Simulation summary

According to DFT-r2SCAN, tetragonal LaMg4Ag2 in I4/mmm has a net magnetization of 0.00 Bohr magnetons per atom.
At the DFT-r2SCAN level, rhombohedral SrY4Se5 in R-3m shows a net magnetization of 0.00 Bohr magnetons per atom.
At the DFT-HSE06 level, WSeCl3 in C2/m shows a net magnetization of 0.00 Bohr magnetons per atom.
According to DFT-HSE06, Mg2InAsN4 in Pmn21 has a net magnetization of 0.00 Bohr magnetons per atom.
At the DFT-r2SCAN level, Ti3Ga2Al3 in Pmmm shows a net magnetization of 0.00 Bohr magnetons per atom.
At the HSEsol level, monoclinic Sr4Nb2O9 in P2_1/c shows a net magnetization of 0.00 Bohr magnetons per atom.
According to DFT-HSE06, trigonal SrSiTeO6 in P312 has a net magnetization of 0.00 Bohr magnetons per atom.
At the DFT-r2SCAN level, rhombohedral Ti3WC4 in R-3m shows a net magnetization of 0.00 Bohr magnetons per atom.
According to r2SCAN+rVV10, hexagonal Hf4PdC3 in P6_3/mmc has a net magnetization of 0.00 Bohr magnetons per atom.
At the DFT-r2SCAN level, hexagonal MgTlIn in P-62m shows a net magnetization of 0.00 Bohr magnetons per atom.
At the DFT-r2SCAN level, monoclinic Mg2Si2Sb3P in C2 shows a net magnetization of 0.00 Bohr magnetons per atom.
At the DFT-r2SCAN level, rhombohedral Na4Cu3FeO8 in R-3m shows a net magnetization of 0.00 Bohr magnetons per atom.
According to r2SCAN+rVV10, rhombohedral As4SeS2 in R-3m has a net magnetization of 0.00 Bohr magnetons per atom.
According to DFT-r2SCAN, rhombohedral MgMn2SnO6 in R3 has a net magnetization of 0.80 Bohr magnetons per atom.
According to r2SCAN+U, rhombohedral BiMg2FeO6 in R3 has a net magnetization of 0.00 Bohr magnetons per atom.
According to DFT-HSE06, monoclinic barium tellurite (BaTeO3) in P2_1/m has a net magnetization of 0.00 Bohr magnetons per atom.
At the DFT-r2SCAN level, LaPtI in P-3m1 shows a net magnetization of 0.00 Bohr magnetons per atom.
At the DFT-r2SCAN level, rhombohedral Ba3Fe2O6 in R-3 shows a net magnetization of 0.00 Bohr magnetons per atom.
At the DFT-r2SCAN level, Nb3Se4 in P63/m shows a net magnetization of 0.00 Bohr magnetons per atom.
At the r2SCAN+rVV10 level, monoclinic AgFeCl5 in C2/c shows a net magnetization of 0.00 Bohr magnetons per atom.
According to DFT-r2SCAN, tetragonal molybdenum monoboride has a net magnetization of 0.00 Bohr magnetons per atom.
At the DFT-r2SCAN level, cubic CsCu3S3 in Pm-3n shows a net magnetization of 0.00 Bohr magnetons per atom.
According to DFT-r2SCAN, trigonal SrZn4O5 in P3m1 has a net magnetization of 0.00 Bohr magnetons per atom.
According to DFT-r2SCAN, tetragonal BaMnBiF in P4/nmm has a net magnetization of 0.00 Bohr magnetons per atom.
At the r2SCAN+rVV10 level, orthorhombic Nd3Mg4In4 in Immm (remark: 4f moments left out) shows a net magnetization of 0.00 Bohr magnetons per atom.
At the DFT-r2SCAN level, orthorhombic HfAsTe in Immm shows a net magnetization of 0.00 Bohr magnetons per atom.
At the r2SCAN+rVV10 level, monoclinic Rb3ErO3 in C2/m (remark: 4f moments left out) shows a net magnetization of 0.00 Bohr magnetons per atom.
According to vdW-DF3-opt2, Sc5SbTe4 in R-3m has a net magnetization of 0.00 Bohr magnetons per atom.
At the r2SCAN+rVV10 level, orthorhombic Ga4P3N in Amm2 shows a net magnetization of 0.00 Bohr magnetons per atom.
According to r2SCAN+rVV10, BaCdSbF in P4/nmm has a net magnetization of 0.00 Bohr magnetons per atom.
According to DFT-r2SCAN, hexagonal Ca3Gd2Bi3 in P6_3/mcm has a net magnetization of 2.12 Bohr magnetons per atom.
At the DFT-r2SCAN level, tetragonal Li2ZnSiTe4 in I-42m shows a net magnetization of 0.00 Bohr magnetons per atom.